C54 titanium disilicide, (001) face, film thickness 10.6 Å by PBE => work function 3.78 eV [experimental value: TiSi2 (Fddd): work function 3.95 eV]
L12 Ni$_{3}$Fe, (111) face, film thickness 4.1 Å by vdW-DF-cx => work function 4.78 eV
BiSbS$_{3}$, neutral missing Sb atom ($\mathrm{v_{Sb}}$) in a sheet, 20 atoms/cell by PBE (remark: doubtful) => work function 6.01 eV
nickel hydride, film with its surfaces parallel to the (001) planes, thickness of about 7 Å, with substitution of the outermost Ni by Co by PBE => work function 4.77 eV
orthorhombic SRO, (001) face, film thickness 5.5 Å by PBE+rVV10L => work function 4.26 eV [experimental value: SrRuO3 (perovskite, Pnma): work function 5.2 eV]
orthorhombic TaTiO$_{4}$ (space group Cmmm, No. 65), (010) face, film thickness 10.2 Å by PBE => work function 4.24 eV
TaOs2Al (space group Fm-3m), (110) surface, 4.4 Å film by PBEsol => work function 4.72 eV
tetragonal MnFeGe$_{4}$ (space group I422, No. 97), (100) face, film thickness 5.8 Å by PBEsol => work function 4.39 eV
Ta3CrTe4Se4, sheet by PBE (remark: not the ground state) => work function 4.63 eV
monoclinic NaLiGa$_{8}$ (space group C2/m, No. 12), (010) face, film thickness 6.3 Å by r²SCAN+D3(BJ)-ATM => work function 4.02 eV
Au (space group I4/mmm), (100) surface, 5.1 Å film by LDA => work function 5.22 eV [experimental value: Au (fcc, Fm-3m): work function 5.22 eV (single crystal, (100) face)]
delta-tungsten mononitride (space group P$\bar{6}$m2, No. 187), (11$\bar{2}$0) face, film thickness 7.1 Å by PBEsol => work function 4.59 eV [experimental value: WN (phase not stated): work function 5 eV]
hexagonal chromium monophosphide (space group P6$_{3}$/mmc, No. 194), (11$\bar{2}$0) face, film thickness 6.0 Å by PBE (remark: doubtful) => work function 4.57 eV
cubic Li$_{3}$Ag (space group Fm$\bar{3}$m, No. 225), (110) face, film thickness 6.8 Å by PBE+D4 => work function 3.41 eV
hexagonal TaNbC$_{2}$ (space group P$\bar{6}$m2, No. 187), (11$\bar{2}$0) face, film thickness 9.1 Å by r²SCAN => work function 3.92 eV
tetragonal VNbO$_{4}$ (space group I$\bar{4}$m2, No. 119), (100) face, film thickness 7.7 Å by RPBE => work function 4.25 eV